Compound  Symmetry  Functional  Lowest optical phonon at the zone centre (negative if imaginary) [cm⁻¹]
Cu4SbAs  P4mm  PET-OMAD-S (machine-learned potential)  71.80